Simulation summary

Formula; Space group; Theory; Remark; Bulk modulus [GPa]
Zn4Te3Se; P-43m; Stillinger-Weber (force field); -; 64
In3PAsSb; Imm2; DFT (PBE); -; 47
TiWC; P3m1; DFT (PBE); -; 243
Hf2Zr2CN3; P-3m1; DFT (PBEsol); -; 263
HfZr3C4; Pm-3m; SevenNet-l3i5 (machine-learned potential); -; 229
monoclinic ordered CdSe0.5S0.5; Cm; PET-OMAD-S (machine-learned potential); -; 55
monoclinic Y2SiGeO7; Cm; MACE-MPA-0 (machine-learned potential); -; 127
Sn3SiGe4; P-43m; DFT-LDA; -; 61
TiMoAl4; P2/m; EAM (force field); doubtful: it relaxed to a cell whose proportions differ from the given one's by over 8%; 53
trigonal Mg3Cd3Se5S; P31m; MACE-MPA-0 (machine-learned potential); -; 44
orthorhombic ordered SrCa2Sn0.5Ge0.5O; Cmmm; SevenNet-0 (machine-learned potential); -; 50
orthorhombic CoNiGeSi; Pmm2; DFT (PBE); -; 164